Calculated properties

Mg3Ni5PdSb3 [Imm2]; MACE-MPA-0 (machine-learned potential); arithmetic mean of the Voigt and Reuss shear moduli: 31.24 GPa; Hill Young's modulus E_H: 85.48 GPa; highest Γ-point phonon frequency of the simulation cell: 264.5 cm-1; energy of mixing ΔE_mix (reference states: MgPd2Sb and MgNi2Sb, both in space group Fm-3m): 7.863 meV atom⁻¹; Poisson's ratio (Voigt–Reuss–Hill average): 0.368; polycrystalline longitudinal sound velocity: 4.449 km s⁻¹